First-principles data

C7H10AgN3O3 [P-1] by hybrid DFT (HSE06) => theoretical E_gap 3.72 eV
Cr2Se3 [C2/m] by hybrid DFT (HSE06) => theoretical E_gap 0.00 eV
Tl2Zn3TcF12 [R-3m] by hybrid DFT (HSE06) => theoretical E_gap 4.39 eV
La5Ti4O15 [P21/c] by hybrid DFT (HSE06) => theoretical E_gap 0.53 eV
Bi2Ca2Mg [Cmc21] by GW (G₀W₀@r2SCAN) => theoretical E_gap 1.15 eV
CoHf4NiP2 [Pm] by DFT (r2SCAN) => theoretical E_gap 0.00 eV
Ba2O6SrTe [C2/m] by hybrid DFT (HSE06) => theoretical E_gap 5.27 eV
Na2Sc2TeS6 [C2/m] by hybrid DFT (HSE06) => theoretical E_gap 2.79 eV
AgAl11O17 [Ama2] by hybrid DFT (HSE06) => theoretical E_gap 4.92 eV
Ba6Br3IrSe2 [C2/m] by hybrid DFT (HSE06) => theoretical E_gap 0.00 eV
CuZn2WO6 [P1] by DFT (r2SCAN) => theoretical E_gap 1.51 eV
CdMgO6Ti2 [R3] by DFT (r2SCAN) => theoretical E_gap 3.63 eV
MnN2Sr [P21/c] by DFT (r2SCAN) => theoretical E_gap 0.21 eV
MnHfSe3 [Ama2] by r2SCAN+rVV10 => theoretical E_gap 0.87 eV
AsAu5Mg6 [Immm] by DFT (r2SCAN) => theoretical E_gap 0.00 eV
H6Na2O6Pb [R-3] by hybrid DFT (HSE06) => theoretical E_gap 4.00 eV